First-principles data

amorphous HfO2 with 6.7 OH per nm², carrying the product of O-H* + MoO2Cl2 → O-MoO2Cl* + HCl, reaction MoO2Cl* + H2 → MoHO2* + HCl, lateral cell area: 1.19 nm²
functional: rev-vdW-DF2//r2SCAN+rVV10
remark: not checked against measurements; one patch of a glass that a learned potential made
overall energy change of reaction from isolated reactants to isolated products: 1.17 eV